Crystal	Theory	Remark	Rh-F distance in the transition state (breaking bond) [Å]	Magnitude of the transition state's imaginary frequency (rigid slab) [cm-1]	Net Bader charge on the adsorbate in the transition state [e]	Zero-point correction to the forward barrier [eV]
elementary step Rh(PF$_{3}$)$_{2}$* + * → Rh(PF$_{3}$)* + PF$_{3}$* on Rh(111)	rev-vdW-DF2	an earlier saddle may be higher	2.85	27	0.06	-0.01